compound  case  method  remark  out-of-plane dipole moment per unit area P_2D (positive upward) [pC/m]  ΔV (vacuum above minus vacuum below) [V]
Al2Se2Te quintuple layer of α-In2Se3 type (Se-Al-Te-Al-Se from the top)  relaxation started from the polar configuration with the tetrahedral metal site below the octahedral one  HSE06 on r2SCAN+rVV10 geometries  not checked against measurements; another form is lower than the polar one  -15.21  -1.718
single-layer AlInSeTe2 with the α-In2Se3 structure, layer sequence Te–Al–Se–In–Te from the bottom  relaxation started from the polar configuration with the tetrahedral metal site below the octahedral one  HSE06 on r2SCAN+rVV10 geometries  not checked against measurements  -10.14  -1.145
single-layer GaInSSe2 with the α-In2Se3 structure, layer sequence Se–Ga–S–In–Se from the bottom  relaxation started from the polar configuration with the tetrahedral metal site below the octahedral one  HSE06 on r2SCAN+rVV10 geometries  not checked against measurements  -14.01  -1.582